Calculated properties

In₂SeS, 2D form, parallel-stacked bilayer, Se on top of S by HSE06 -> calculated bandgap energy 2.17 eV
ZrTi₂VSi₂Ge₂ (Pmm2, No. 25), superlattice with a 1 + 1 repeat by PBE -> mean atomic volume 15.9 Å³/atom
NiPd intermetallic (P4/mmm, No. 123), superlattice with a 3 + 3 repeat by PBE -> theoretical density 10.40 g cm⁻³, average nearest-neighbor distance 2.553 Å, cell length a 2.700 Å, unit-cell edge length c 10.85 Å, Pd–neighbour distance averaged over the 12 closest atoms 2.738 Å, Ni–neighbour distance averaged over the 12 closest atoms 2.574 Å
indium sulfide InS, 2D form, parallel-stacked bilayer, S on top of In by PBE+D3 -> E_vac − E_VBM 6.09 eV
Sn₂GeSi (P4̄m2, No. 115) by HSEsol (remark: doubtful: the step to a band edge, which was taken from another method's bands, may not hold here) -> calculated bandgap energy 0.53 eV
ZnCdC₂O₆ (R32, No. 155), superlattice with a 2 + 2 repeat by SevenNet-l3i5+D3(BJ) (machine-learned potential) -> Voigt–Reuss–Hill shear modulus 38.17 GPa, modulus of elasticity (Hill average) 102.4 GPa, ν_H 0.342, speed of sound (longitudinal, polycrystalline) 5.849 km s⁻¹, transverse sound velocity v_t of the polycrystalline aggregate 2.866 km s⁻¹, Debye characteristic temperature from elastic data 435.7 K
zinc mercury sulfide ZnHgS₂ (P3m1, No. 156) by GLLB-SC -> hole effective mass (harmonic mean over directions) 0.337 m0
HfZrV₄ intermetallic (F4̄3m, No. 216), superlattice with a 1 + 1 repeat by r2SCAN -> theoretical density 8.048 g cm⁻³, average nearest-neighbor distance 2.733 Å, cell length a 7.311 Å, Zr–neighbour distance averaged over the 16 closest atoms 3.065 Å, Hf–neighbour distance averaged over the 16 closest atoms 3.065 Å